First-principles data

Formula, Space group, Theory, Largest atom-resolved magnetic moment [μB], Spontaneous magnetization [T], Spin polarization ratio at the Fermi energy (absolute value) [%], Energetic preference for ferromagnetism over the lowest-lying alternative ordering [meV per magnetic atom]
CaFe4B4, P42/n, r²SCAN, 1.82, 0.00, 0.00, -99